Calculated properties

- Pt grown on Pt(111) by thermal CpPtMe3/H2 ALD, doses: 10 Pa for 2 s then 100 Pa for 10 s, with 5 s purges: a mean-field microkinetic model on optB88-vdW//rev-vdW-DF2 (worse than guessing on published processes) (remark: this model missed its lab check; the precursor already loosens a ligand as it lands; the model has no sink for the precursor's carbon, so any that stays limits growth; no growth of Pt, with solid C favoured; that may be false, as this functional puts deposition too far uphill; a gap in growth may be false, as a full layer can jam in the model) net growth per cycle (GPC) of Pt at 200 °C 0.00 atoms/nm², net growth per cycle (GPC) of Pt at 300 °C 0.00 atoms/nm²